We ran HSE on Sr on Hf's site next to Ti on Hf's site in monoclinic HfO2 (P21/c) (charge -1, spin 1/2, about C1 symmetry, nucleus: O with 3 Hf at 2.05 to 2.12 Å, 2.68 Å from the atom with the most spin) (remark: this charge is never the stable one; the sign means little, as η is near 1) and found that its ¹⁷O quadrupolar coupling constant CQ is 0.69 MHz and its quadrupolar asymmetry parameter ηQ is 0.99.
When Si on Al's site next to Y on Al's site in α-Al2O3 (R-3c) (charge 0, spin 1/2, about C3 symmetry, nucleus: O with 2 Al at 1.77 to 1.79 Å and 1 Y at 2.17 Å, 2.35 Å from the atom with the most spin, mean of 3 alike) is calculated with r2SCAN on HSE06 geometries (remark: this charge is never the stable one), the ¹⁷O quadrupolar coupling constant CQ is -3.04 MHz and the Voronoi spin population of the atom is 0.105 electrons.
When a substitutional palladium impurity at the zirconium site (Pd_{Zr}) in monoclinic O2Zr (charge -3, spin 1/2, about C1 symmetry, nucleus: O with 3 Zr at 2.12 to 2.17 Å and 1 Pd at 2.26 Å, 2.26 Å from the atom with the most spin) is calculated with PBEsol on HSE06 geometries (remark: the sign means little, as η is near 1), the ¹⁷O quadrupolar coupling constant CQ is 1.41 MHz.
We ran DD-PBE0 on HSE06 geometries on a silicon–vacancy defect pair (Si_{Hf}–V_{O}) in ordered Hf0.5Zr0.5O2 (Pc, No. 7) (polar orthorhombic phase, Hf and Zr in alternate (001) planes, charge -1, spin 1/2, on the O site with 2 Hf and 1 Zr at a mean 2.11 Å, about C1 symmetry, nucleus: O with 1 Si at 1.73 Å, 1 Hf at 2.09 Å and 1 Zr at 2.28 Å, 1.73 Å from the atom with the most spin) (remark: the sign means little, as η is near 1) and found that its ¹⁷O quadrupolar coupling constant CQ is -2.87 MHz.
When a calcium–vacancy defect pair (Ca_{Ga}–V_{Ga}) in β-Ga2O3 (charge -1, spin 1/2, on the Ga site with 4 O at a mean 1.84 Å and the Ga site with 6 O at a mean 2.00 Å, about C1 symmetry, nucleus: O with 1 O at 1.30 Å, 1 Ga at 2.18 Å and 1 Ca at 2.37 Å, with the most spin) is calculated with r2SCAN on HSE06 geometries (remark: the sign means little, as η is near 1), the ¹⁷O quadrupolar coupling constant CQ is 14.8 MHz.